When palmierite-type Ba3Nb2O8 (R-3m) is calculated with r²SCAN, the strain ε of the best symmetry-retaining coincidence lattice with 4H-SiC(0001) is 1.5 %, the minimum coincidence cell area A_min on 4H-SiC(0001) for a misfit of at most 2% is 33 Å², the epitaxial strain on 4H-SiC(0001) at the optimal symmetry-conserving simple lattice match is 1.5 % and the misfit strain for the best simple match to 4H-SiC(0001) is 1.5 %.